DFT results

formula & case & theory & remark & result \\
\hline
the gas-phase oxygen transfer Ru(tmm)(CO)2 + N2O → RuO(tmm)(CO)2 + N2 & tmm: trimethylenemethane & transition-state theory with Eckart tunneling on PW6B95-D3(BJ)//ωB97X-D3(BJ) & the same calculation in ωB97M-V missed its lab check on rates; needs a change of spin, so may be far slower & log10 of the rate constant in cm³ molecule⁻¹ s⁻¹ (100 °C, singlet path, high-pressure limit) -31.0; log10 of the rate constant in cm³ molecule⁻¹ s⁻¹ (200 °C, singlet path, high-pressure limit) -27.1; log10 of the rate constant in cm³ molecule⁻¹ s⁻¹ (300 °C, singlet path, high-pressure limit) -24.6; log10 of the rate constant in cm³ molecule⁻¹ s⁻¹ (400 °C, singlet path, high-pressure limit) -22.8 \\
the gas-phase protolysis TiCpCl3 + HCOOH → Ti(HCOO)CpCl2 + HCl & - & transition-state theory with Eckart tunneling on PBE0-D3(BJ)//ωB97X-D3(BJ) & the same calculation in ωB97M-V missed its lab check on rates & log10 of the rate constant in cm³ molecule⁻¹ s⁻¹ (100 °C, high-pressure limit) -19.7; log10 of the rate constant in cm³ molecule⁻¹ s⁻¹ (200 °C, high-pressure limit) -18.9; log10 of the rate constant in cm³ molecule⁻¹ s⁻¹ (300 °C, high-pressure limit) -18.4; log10 of the rate constant in cm³ molecule⁻¹ s⁻¹ (400 °C, high-pressure limit) -17.9 \\
gas-phase reaction Hf(CH3)2Cp2 + SiH(OSiH3)3 → HfH(CH3)2Cp + Si(OSiH3)3(cyclo[CHCHCHCHCH]) & second reactant: a molecular model of a hydride; surface modeled: silica & transition-state theory with Eckart tunneling on r²SCAN-D4//ωB97X-D3(BJ) & not checked against measurements; another of the model's groups binds in the highest saddle, which may lie too low & log10 of the rate constant in cm³ molecule⁻¹ s⁻¹ (100 °C, high-pressure limit) -40.0; log10 of the rate constant in cm³ molecule⁻¹ s⁻¹ (200 °C, high-pressure limit) -35.2; log10 of the rate constant in cm³ molecule⁻¹ s⁻¹ (300 °C, high-pressure limit) -32.0; log10 of the rate constant in cm³ molecule⁻¹ s⁻¹ (400 °C, high-pressure limit) -29.7 \\
gas-phase reaction Mo(MeCp)(CO)2(NO) + Si(OH)4 → Mo(OSi(OH)3)(CO)2(NO) + MeCpH & second reactant: a molecular model of a silanol, in a model with no Si-H; surface modeled: silica; MeCpH: 1-methylcyclopentadiene & transition-state theory with Eckart tunneling on PW6B95-D3(BJ)//ωB97X-D3(BJ) & not checked against measurements; another of the model's groups binds in the highest saddle, which may lie too low; part of the path wasn't followed, so the barrier may be higher & log10 of the rate constant in cm³ molecule⁻¹ s⁻¹ (100 °C, high-pressure limit) -32.1; log10 of the rate constant in cm³ molecule⁻¹ s⁻¹ (200 °C, high-pressure limit) -28.8; log10 of the rate constant in cm³ molecule⁻¹ s⁻¹ (300 °C, high-pressure limit) -26.6; log10 of the rate constant in cm³ molecule⁻¹ s⁻¹ (400 °C, high-pressure limit) -25.0 \\
oxidative addition reaction PtCl2(CO)2 + SiH2Cl2 → Pt(SiH2Cl)Cl3(CO)2 in the gas phase & - & transition-state theory with Eckart tunneling on r²SCAN-D4//ωB97X-D3(BJ) & the same calculation in ωB97M-V missed its lab check on rates; part of the path wasn't followed, so the barrier may be higher; may be far slower at low pressure & log10 of the rate constant in cm³ molecule⁻¹ s⁻¹ (100 °C, high-pressure limit) -40.2; log10 of the rate constant in cm³ molecule⁻¹ s⁻¹ (200 °C, high-pressure limit) -34.9; log10 of the rate constant in cm³ molecule⁻¹ s⁻¹ (300 °C, high-pressure limit) -31.4; log10 of the rate constant in cm³ molecule⁻¹ s⁻¹ (400 °C, high-pressure limit) -28.9 \\
reaction of WOF4 with CH3OH to form WO(CH3O)F3 and HF in the gas phase & - & transition-state theory with Eckart tunneling on ωB97M-V//ωB97X-D3(BJ) & this method missed its lab check on rates & log10 of the rate constant in cm³ molecule⁻¹ s⁻¹ (100 °C, high-pressure limit) -14.2; log10 of the rate constant in cm³ molecule⁻¹ s⁻¹ (200 °C, high-pressure limit) -14.2; log10 of the rate constant in cm³ molecule⁻¹ s⁻¹ (300 °C, high-pressure limit) -14.1; log10 of the rate constant in cm³ molecule⁻¹ s⁻¹ (400 °C, high-pressure limit) -14.0 \\
gas-phase reaction SiCl(CH3)3 + C6H5OH → Si(CH3)3(OC6H5) + HCl & second reactant: a molecular model of a phenolic hydroxyl; surface modeled: an oxidised carbon mask, or a resist & transition-state theory with Eckart tunneling on PW6B95-D3(BJ)//ωB97X-D3(BJ) & not checked against measurements & log10 of the rate constant in cm³ molecule⁻¹ s⁻¹ (100 °C, high-pressure limit) -31.2; log10 of the rate constant in cm³ molecule⁻¹ s⁻¹ (200 °C, high-pressure limit) -28.0; log10 of the rate constant in cm³ molecule⁻¹ s⁻¹ (300 °C, high-pressure limit) -25.8; log10 of the rate constant in cm³ molecule⁻¹ s⁻¹ (400 °C, high-pressure limit) -24.3 \\
homogeneous gas-phase silylation step IrH(CO)4 + SiH4 → Ir(SiH3)(CO)4 + H2 & - & transition-state theory with Eckart tunneling on PBE0-D3(BJ)//ωB97X-D3(BJ) & not checked against measurements & log10 of the rate constant in cm³ molecule⁻¹ s⁻¹ (100 °C, high-pressure limit) -43.4; log10 of the rate constant in cm³ molecule⁻¹ s⁻¹ (200 °C, high-pressure limit) -37.1; log10 of the rate constant in cm³ molecule⁻¹ s⁻¹ (300 °C, high-pressure limit) -32.9; log10 of the rate constant in cm³ molecule⁻¹ s⁻¹ (400 °C, high-pressure limit) -29.9 \\
gas-phase reaction RuCp2 + Si(NH2)4 → Ru(NHSi(NH2)3)Cp + CpH & second reactant: a molecular model of an amino group; surface modeled: silicon nitride & transition-state theory with Eckart tunneling on PW6B95-D3(BJ)//ωB97X-D3(BJ) & not checked against measurements; another of the model's groups binds in the highest saddle, which may lie too low & log10 of the rate constant in cm³ molecule⁻¹ s⁻¹ (100 °C, high-pressure limit) -42.9; log10 of the rate constant in cm³ molecule⁻¹ s⁻¹ (200 °C, high-pressure limit) -36.9; log10 of the rate constant in cm³ molecule⁻¹ s⁻¹ (300 °C, high-pressure limit) -33.0; log10 of the rate constant in cm³ molecule⁻¹ s⁻¹ (400 °C, high-pressure limit) -30.2 \\
the gas-phase reaction HfCp2Cl2 + cyclo[OSiH2OSiH2] → Hf(OSiH2OSiH2Cl)Cp2Cl & second reactant: a molecular model of a siloxane ring of two Si; surface modeled: silica & transition-state theory with Eckart tunneling on r²SCAN-D4//ωB97X-D3(BJ) & not checked against measurements; overstated, as the saddle lies below the reactants & log10 of the rate constant in cm³ molecule⁻¹ s⁻¹ (100 °C, high-pressure limit) -13.7; log10 of the rate constant in cm³ molecule⁻¹ s⁻¹ (200 °C, high-pressure limit) -14.1; log10 of the rate constant in cm³ molecule⁻¹ s⁻¹ (300 °C, high-pressure limit) -14.4; log10 of the rate constant in cm³ molecule⁻¹ s⁻¹ (400 °C, high-pressure limit) -14.5 \\
gas-phase reaction Si(CH3)3(NHSi(CH3)3) + Si(NH2)4 → Si(CH3)3(NHSi(NH2)3) + Si(CH3)3(NH2) & second reactant: a molecular model of an amino group; surface modeled: silicon nitride & transition-state theory with Eckart tunneling on r²SCAN-D4//ωB97X-D3(BJ) & not checked against measurements & log10 of the rate constant in cm³ molecule⁻¹ s⁻¹ (100 °C, high-pressure limit) -37.9; log10 of the rate constant in cm³ molecule⁻¹ s⁻¹ (200 °C, high-pressure limit) -33.4; log10 of the rate constant in cm³ molecule⁻¹ s⁻¹ (300 °C, high-pressure limit) -30.4; log10 of the rate constant in cm³ molecule⁻¹ s⁻¹ (400 °C, high-pressure limit) -28.3 \\
gas-phase reaction Al(CH3CH(CH3)O)(CH3)2 + SiH3NHSiH3 → Al(CH3CH(CH3)O)(N(SiH3)2)(CH3) + CH4 & second reactant: a molecular model of an imide bridge; surface modeled: silicon nitride & transition-state theory with Eckart tunneling on PBE0-D3(BJ)//ωB97X-D3(BJ) & not checked against measurements & log10 of the rate constant in cm³ molecule⁻¹ s⁻¹ (100 °C, high-pressure limit) -17.7; log10 of the rate constant in cm³ molecule⁻¹ s⁻¹ (200 °C, high-pressure limit) -17.5; log10 of the rate constant in cm³ molecule⁻¹ s⁻¹ (300 °C, high-pressure limit) -17.3; log10 of the rate constant in cm³ molecule⁻¹ s⁻¹ (400 °C, high-pressure limit) -17.1 \\
gas-phase reaction Ru(C2H5)Cp(CO) + Si(NH2)4 → RuH(NHSi(NH2)3)(C2H5)Cp(CO) & second reactant: a molecular model of an amino group; surface modeled: silicon nitride & transition-state theory with Eckart tunneling on PW6B95-D3(BJ)//ωB97X-D3(BJ) & not checked against measurements & log10 of the rate constant in cm³ molecule⁻¹ s⁻¹ (100 °C, high-pressure limit) -28.2; log10 of the rate constant in cm³ molecule⁻¹ s⁻¹ (200 °C, high-pressure limit) -25.6; log10 of the rate constant in cm³ molecule⁻¹ s⁻¹ (300 °C, high-pressure limit) -23.8; log10 of the rate constant in cm³ molecule⁻¹ s⁻¹ (400 °C, high-pressure limit) -22.5 \\
reaction of Al(CH3)2Cl with HI to form Al(CH3)2I and HCl in the gas phase & - & transition-state theory with Eckart tunneling on PBE0-D3(BJ)//ωB97X-D3(BJ) & the same calculation in ωB97M-V missed its lab check on rates & log10 of the rate constant in cm³ molecule⁻¹ s⁻¹ (100 °C, high-pressure limit) -11.6; log10 of the rate constant in cm³ molecule⁻¹ s⁻¹ (200 °C, high-pressure limit) -11.9; log10 of the rate constant in cm³ molecule⁻¹ s⁻¹ (300 °C, high-pressure limit) -12.1; log10 of the rate constant in cm³ molecule⁻¹ s⁻¹ (400 °C, high-pressure limit) -12.2 \\
homogeneous gas-phase silylation step TiI4 + SiHCl3 → Ti(SiCl3)I3 + HI & - & transition-state theory with Eckart tunneling on PBE0-D3(BJ)//ωB97X-D3(BJ) & not checked against measurements & log10 of the rate constant in cm³ molecule⁻¹ s⁻¹ (100 °C, high-pressure limit) -38.2; log10 of the rate constant in cm³ molecule⁻¹ s⁻¹ (200 °C, high-pressure limit) -33.2; log10 of the rate constant in cm³ molecule⁻¹ s⁻¹ (300 °C, high-pressure limit) -29.8; log10 of the rate constant in cm³ molecule⁻¹ s⁻¹ (400 °C, high-pressure limit) -27.5 \\
homogeneous gas-phase silylation step HfCl4 + SiH4 → Hf(SiH3)Cl3 + HCl & - & transition-state theory with Eckart tunneling on r²SCAN-D4//ωB97X-D3(BJ) & not checked against measurements & log10 of the rate constant in cm³ molecule⁻¹ s⁻¹ (100 °C, high-pressure limit) -39.0; log10 of the rate constant in cm³ molecule⁻¹ s⁻¹ (200 °C, high-pressure limit) -33.2; log10 of the rate constant in cm³ molecule⁻¹ s⁻¹ (300 °C, high-pressure limit) -29.5; log10 of the rate constant in cm³ molecule⁻¹ s⁻¹ (400 °C, high-pressure limit) -26.8 \\